Computed values

Ti5Mo4Ni (P4/mmm, No. 123) | SOGGA | electronic density of states near the Fermi level (within about 0.2 eV) 1.240 states/eV per atom
CaNiF6 (R-3) | PBEsol | volume per atom 12.8 Å^3/atom
MoAl2 (I4/mmm, No. 139), constrained to the CoAl2 lattice | PBEsol | calculated band gap 0.00 eV [experimental value: unstrained MoAl2 (phase not stated): band gap = 0 eV (metallic, no gap)]
C6H9TlF3NO (P21/c) | r2SCAN+D3(BJ) | Tl-site bond length averaged over the 4 nearest neighbours 2.146 Å